First-principles data

At the rev-vdW-DF2 level, the reaction HCHO* → CH2* + O* on Ir(111) precovered with 3.1 acac per nm² (1.61 nm² cell, acac: acetylacetonate) (remark: the layer has a lower arrangement that the search missed; the barrier may be too high, as the path starts above the reactants' lowest state; the search may have missed a lower arrangement of the layer) shows a breaking C-O bond distance at the TS of 2.05 angstrom, a rigid-slab imaginary frequency at the first-order saddle point, given as a positive number of 429 cm^-1, a net charge on the adsorbate at the saddle point (Bader partitioning) of -0.80 e and a ΔZPE‡ (forward) of -0.06 eV.